Calculated properties

| Compound | System | Method | Remark | Result |
|---|---|---|---|---|
| gas-phase reaction Sn(NHMe)4 → SnH(NHMe)3 + HN=CH2 | - | CCSD(T)//PBE0-D3(BJ) | not checked against measurements | reaction enthalpy at 298 K 108.8 kJ/mol |
| reaction of SnCl2 with N2H4 to form Sn(NH2NH)Cl and HCl in the gas phase | - | CCSD(T)//ωB97X-D3(BJ) | - | reaction enthalpy at 298 K 66.5 kJ/mol |
| reaction of Ga(C2H5)3 with HCl to form Ga(C2H5)2Cl and C2H6 in the gas phase | - | ωB97M-V//ωB97X-D3(BJ) | - | reaction enthalpy at 298 K -159.5 kJ/mol; Gibbs energy of reaction at 100 °C and 1 bar -161.7 kJ/mol; Gibbs energy of reaction at 200 °C and 1 bar -162.6 kJ/mol; Gibbs energy of reaction at 300 °C and 1 bar -163.3 kJ/mol; Gibbs energy of reaction at 400 °C and 1 bar -164.0 kJ/mol |
| gas-phase reaction WO2Cl2 + NH3 → WO2Cl(NH2) + HCl | - | CCSD(T)//PBE0-D3(BJ) | not checked against measurements | reaction enthalpy at 298 K 31.5 kJ/mol |
| vapor-phase conversion of TaCl5 and BH3 into TaHCl4 and BH2Cl by exchange of ligands | - | CCSD(T)//ωB97X-D3(BJ) | not checked against measurements | reaction enthalpy at 298 K 22.5 kJ/mol |
| gas-phase reaction NiHCl → Ni + HCl | - | PBE0-D3(BJ) | not checked against measurements; a ground state's spin is unsure | reaction enthalpy at 298 K 174.8 kJ/mol; reaction entropy at 298 K and 1 bar 95 J/(mol K) |
| gas-phase reaction BH2(OH) → BH + H2O | - | r2SCAN-D4//PBE0-D3(BJ) | not checked against measurements; the program warned about an electronic state | reaction enthalpy at 298 K 509.5 kJ/mol |
| the gas-phase reaction MoO2Br2 + B(OH)(OSiH3)2 → MoO(OB(OSiH3)2)(OH)Br2 | second reactant: a molecular model of boron's hydroxyl; surface modeled: silica | PBE0-D3(BJ)//ωB97X-D3(BJ) | not checked against measurements | reaction enthalpy at 298 K -3.1 kJ/mol |
| gas-phase reaction AlH2(dmap) → AlH2(CH3NCH2CH(CH3)O) + CH3 | dmap: 1-dimethylamino-2-propoxide | ωB97M(2)//PBE0-D3(BJ) | not checked against measurements | reaction enthalpy at 298 K 336.6 kJ/mol |
| gas-phase reaction Zn(OtBu)2 → Zn(OH)(OtBu) + Me2C=CH2 | - | PBE0-D3(BJ) | not checked against measurements | reaction enthalpy at 298 K 64.0 kJ/mol; reaction entropy at 298 K and 1 bar 192 J/(mol K) |
| gas-phase reaction Mo((CH3)3CN)2(N(CH3)2)2 → MoH((CH3)3CN)2(N(CH3)2) + CH3NCH2 | - | r2SCAN+rVV10//PBE0-D3(BJ) | not checked against measurements | reaction enthalpy at 298 K 160.8 kJ/mol |
| gas-phase reaction Zr(NMe2)3(OMe) → ZrH(NMe2)3 + HCHO | - | ωB97M(2)//PBE0-D3(BJ) | not checked against measurements | reaction enthalpy at 298 K 250.3 kJ/mol |